First-principles data

r2SCAN ΔSCF on r2SCAN+rVV10 geometries run on a-InGaZnO4 (6.9 OH/nm²), surface Ga atom (bonded to 3 O, and to N of the adsorbate; 1.2 Å below the adsorbate-free surface's top heavy atom) beside the adsorbed product of the step O-Zr(NEtMe)3* + H2O → O-Zr(NEtMe)2(OH)* + HNEtMe (earlier: Zr(NEtMe)4 binds at O-H and loses NEtMe as HNEtMe), adsorbate coverage of 0.86 per nm² (remark: its lab check passed, but had no case like this; one small patch, and a learned potential made the glass; the surface is metastable, as it has a lower form; its calibration, in a metal, may not carry over; the product may have lower forms) finished: Ga 2p3/2 binding energy (referenced to the vacuum level of the adsorbate-free surface, calibrated to one measured line) = 1122.06 eV